At the DFT-r2SCAN level, La2Ag3Al5 (space group Ibam) shows an imaginary part of the interband dielectric function at 0.5 eV of 69, an imaginary part of the interband dielectric function at 0.75 eV of 39, an imaginary part of the interband dielectric function at 1 eV of 24, an imaginary part of the interband dielectric function at 1.25 eV of 17, an imaginary part of the interband dielectric function at 1.5 eV of 16 and an imaginary part of the interband dielectric function at 2 eV of 18.
At the DFT-r2SCAN level, NiRhSi (space group P4/nmm) shows an imaginary part of the interband dielectric function at 3 eV of 14 and an imaginary part of the interband dielectric function at 5 eV of 8.1.
At the DFT-r2SCAN level, Sc2Au8Al (space group Immm) shows an imaginary part of the interband dielectric function at 0.5 eV of 46, an imaginary part of the interband dielectric function at 0.75 eV of 39, an imaginary part of the interband dielectric function at 1 eV of 48, an imaginary part of the interband dielectric function at 1.25 eV of 33, an imaginary part of the interband dielectric function at 1.5 eV of 27 and an imaginary part of the interband dielectric function at 2 eV of 21.
At the DFT-r2SCAN level, LaIn3 (space group Pm-3m) shows an imaginary part of the interband dielectric function at 0.5 eV of 42, an imaginary part of the interband dielectric function at 0.75 eV of 22, an imaginary part of the interband dielectric function at 1 eV of 44, an imaginary part of the interband dielectric function at 1.25 eV of 42, an imaginary part of the interband dielectric function at 1.5 eV of 39 and an imaginary part of the interband dielectric function at 2 eV of 22.
According to DFT-r2SCAN, SrIrGaSn (space group R3m) has an imaginary part of the interband dielectric function at 3 eV of 6.1 and an imaginary part of the interband dielectric function at 5 eV of 5.5.
At the DFT-r2SCAN level, Sr4AgAu (space group P4/mmm) shows an imaginary part of the interband dielectric function at 3 eV of 1.2 and an imaginary part of the interband dielectric function at 5 eV of 4.4.
According to DFT-r2SCAN, HfNbGa2 (space group Amm2) has an imaginary part of the interband dielectric function at 0.5 eV of 23, an imaginary part of the interband dielectric function at 0.75 eV of 24, an imaginary part of the interband dielectric function at 1 eV of 22, an imaginary part of the interband dielectric function at 1.25 eV of 24, an imaginary part of the interband dielectric function at 1.5 eV of 23 and an imaginary part of the interband dielectric function at 2 eV of 18.
At the DFT-r2SCAN level, SrRhZn (space group P4/nmm) shows an imaginary part of the interband dielectric function at 3 eV of 8.4 and an imaginary part of the interband dielectric function at 5 eV of 3.9.
According to DFT-r2SCAN, Sr3AgAl4 (space group Pmmn) has an imaginary part of the interband dielectric function at 0.5 eV of 23, an imaginary part of the interband dielectric function at 0.75 eV of 19, an imaginary part of the interband dielectric function at 1 eV of 26, an imaginary part of the interband dielectric function at 1.25 eV of 24, an imaginary part of the interband dielectric function at 1.5 eV of 22 and an imaginary part of the interband dielectric function at 2 eV of 19.
According to DFT-r2SCAN, LaAu2Ga2 (space group I4/mmm) has an imaginary part of the interband dielectric function at 0.5 eV of 44, an imaginary part of the interband dielectric function at 0.75 eV of 33, an imaginary part of the interband dielectric function at 1 eV of 28, an imaginary part of the interband dielectric function at 1.25 eV of 29, an imaginary part of the interband dielectric function at 1.5 eV of 25 and an imaginary part of the interband dielectric function at 2 eV of 16.
At the DFT-r2SCAN level, Au7In2Ge2 (space group C2/m) shows an imaginary part of the interband dielectric function at 3 eV of 9.8 and an imaginary part of the interband dielectric function at 5 eV of 5.0.
At the r2SCAN+rVV10 level, SrPd2Bi3 (space group C2/m) shows an imaginary part of the interband dielectric function at 3 eV of 10 and an imaginary part of the interband dielectric function at 5 eV of 6.9.
At the DFT-r2SCAN level, LaCu3Si2 (space group C2/m) shows an imaginary part of the interband dielectric function at 3 eV of 13 and an imaginary part of the interband dielectric function at 5 eV of 8.7.
According to DFT-r2SCAN, Sc3Au4Zn (space group P4/mmm) has an imaginary part of the interband dielectric function at 0.5 eV of 87, an imaginary part of the interband dielectric function at 0.75 eV of 35, an imaginary part of the interband dielectric function at 1 eV of 21, an imaginary part of the interband dielectric function at 1.25 eV of 15, an imaginary part of the interband dielectric function at 1.5 eV of 12 and an imaginary part of the interband dielectric function at 2 eV of 14.
At the DFT-r2SCAN level, V3WMo4 (space group P4/mmm) shows an imaginary part of the interband dielectric function at 0.5 eV of 43, an imaginary part of the interband dielectric function at 0.75 eV of 34, an imaginary part of the interband dielectric function at 1 eV of 33, an imaginary part of the interband dielectric function at 1.25 eV of 35, an imaginary part of the interband dielectric function at 1.5 eV of 32 and an imaginary part of the interband dielectric function at 2 eV of 25.
According to DFT-r2SCAN, La4Ni2In5 (space group P2/m) has an imaginary part of the interband dielectric function at 3 eV of 11 and an imaginary part of the interband dielectric function at 5 eV of 6.7.
At the DFT-r2SCAN level, CaAs2P (space group P-1) shows an imaginary part of the interband dielectric function at 0.5 eV of 0.95, an imaginary part of the interband dielectric function at 0.75 eV of 0.71, an imaginary part of the interband dielectric function at 1 eV of 0.73, an imaginary part of the interband dielectric function at 1.25 eV of 1.3, an imaginary part of the interband dielectric function at 1.5 eV of 6.4 and an imaginary part of the interband dielectric function at 2 eV of 7.5.
At the DFT-r2SCAN level, Ta3Mo2B6 (space group Cmmm) shows an imaginary part of the interband dielectric function at 0.5 eV of 83, an imaginary part of the interband dielectric function at 0.75 eV of 51, an imaginary part of the interband dielectric function at 1 eV of 41, an imaginary part of the interband dielectric function at 1.25 eV of 30, an imaginary part of the interband dielectric function at 1.5 eV of 27 and an imaginary part of the interband dielectric function at 2 eV of 20.
According to DFT-r2SCAN, LaCu4Ga6 (space group P-6m2) has an imaginary part of the interband dielectric function at 3 eV of 14 and an imaginary part of the interband dielectric function at 5 eV of 7.4.
At the DFT-r2SCAN level, Pr2Ga (space group Pnma) shows an imaginary part of the interband dielectric function at 0.5 eV of 48, an imaginary part of the interband dielectric function at 0.75 eV of 42, an imaginary part of the interband dielectric function at 1 eV of 44, an imaginary part of the interband dielectric function at 1.25 eV of 32, an imaginary part of the interband dielectric function at 1.5 eV of 28 and an imaginary part of the interband dielectric function at 2 eV of 24.
At the DFT-r2SCAN level, Ti2PdC (space group R3m) shows an imaginary part of the interband dielectric function at 3 eV of 15 and an imaginary part of the interband dielectric function at 5 eV of 12.
At the DFT-r2SCAN level, Y3NiRh (space group P21/m) shows an imaginary part of the interband dielectric function at 3 eV of 13 and an imaginary part of the interband dielectric function at 5 eV of 5.2.
According to DFT-r2SCAN, DyRhZn (space group Pnma) has an imaginary part of the interband dielectric function at 0.5 eV of 71, an imaginary part of the interband dielectric function at 0.75 eV of 40, an imaginary part of the interband dielectric function at 1 eV of 36, an imaginary part of the interband dielectric function at 1.25 eV of 28, an imaginary part of the interband dielectric function at 1.5 eV of 24 and an imaginary part of the interband dielectric function at 2 eV of 22.
At the DFT-r2SCAN level, Ca3Al2Si4 (space group C2/m) shows an imaginary part of the interband dielectric function at 3 eV of 21 and an imaginary part of the interband dielectric function at 5 eV of 7.2.
According to DFT-r2SCAN, Ni2AuZn8 (space group C2/m) has an imaginary part of the interband dielectric function at 0.5 eV of 65, an imaginary part of the interband dielectric function at 0.75 eV of 48, an imaginary part of the interband dielectric function at 1 eV of 31, an imaginary part of the interband dielectric function at 1.25 eV of 22, an imaginary part of the interband dielectric function at 1.5 eV of 22 and an imaginary part of the interband dielectric function at 2 eV of 23.
At the DFT-r2SCAN level, Pd4Pt4Cu (space group I4/mmm) shows an imaginary part of the interband dielectric function at 3 eV of 12 and an imaginary part of the interband dielectric function at 5 eV of 4.6.
According to r2SCAN+rVV10, CdPo (space group F-43m) has an imaginary part of the interband dielectric function at 0.5 eV of 2.8, an imaginary part of the interband dielectric function at 0.75 eV of 2.7, an imaginary part of the interband dielectric function at 1 eV of 2.8, an imaginary part of the interband dielectric function at 1.25 eV of 3.0, an imaginary part of the interband dielectric function at 1.5 eV of 3.3 and an imaginary part of the interband dielectric function at 2 eV of 5.3.
According to DFT-r2SCAN, Ba2Ag3Zn4Ga (space group P-4m2) has an imaginary part of the interband dielectric function at 0.5 eV of 89, an imaginary part of the interband dielectric function at 0.75 eV of 61, an imaginary part of the interband dielectric function at 1 eV of 43, an imaginary part of the interband dielectric function at 1.25 eV of 35, an imaginary part of the interband dielectric function at 1.5 eV of 28 and an imaginary part of the interband dielectric function at 2 eV of 15.
At the DFT-r2SCAN level, CaMg5Pd6 (space group P2/m) shows an imaginary part of the interband dielectric function at 3 eV of 6.0 and an imaginary part of the interband dielectric function at 5 eV of 3.7.
According to DFT-r2SCAN, TiGaAl4 (space group Cmc21) has an imaginary part of the interband dielectric function at 0.5 eV of 103, an imaginary part of the interband dielectric function at 0.75 eV of 78, an imaginary part of the interband dielectric function at 1 eV of 76, an imaginary part of the interband dielectric function at 1.25 eV of 51, an imaginary part of the interband dielectric function at 1.5 eV of 40 and an imaginary part of the interband dielectric function at 2 eV of 33.
At the DFT-r2SCAN level, Zr3Ru3SiP2 (space group P-62m) shows an imaginary part of the interband dielectric function at 0.5 eV of 36, an imaginary part of the interband dielectric function at 0.75 eV of 23, an imaginary part of the interband dielectric function at 1 eV of 18, an imaginary part of the interband dielectric function at 1.25 eV of 26, an imaginary part of the interband dielectric function at 1.5 eV of 22 and an imaginary part of the interband dielectric function at 2 eV of 26.
At the DFT-r2SCAN level, CuSbS (space group Pmn21) shows an imaginary part of the interband dielectric function at 0.5 eV of 19, an imaginary part of the interband dielectric function at 0.75 eV of 20, an imaginary part of the interband dielectric function at 1 eV of 30, an imaginary part of the interband dielectric function at 1.25 eV of 29, an imaginary part of the interband dielectric function at 1.5 eV of 22 and an imaginary part of the interband dielectric function at 2 eV of 17.